| Formula | Theory | log10 k_fwd (s⁻¹) at 200 °C | log10 k_fwd (s⁻¹) at 300 °C | log10 k_fwd (s⁻¹) at 400 °C | lg(k_rev/s⁻¹) at 300 °C, site-normalised, unit coverages | log₁₀ of the surface reaction probability per collision from the gas phase at 300 °C |
|---|---|---|---|---|---|---|
| HN(CH₃)₂* → N(CH₃)₂* + H* on Cu(111) | harmonic transition-state theory on RPBE//rev-vdW-DF2 | -1.8 | 0.9 | 2.8 | 8.2 | -16.0 |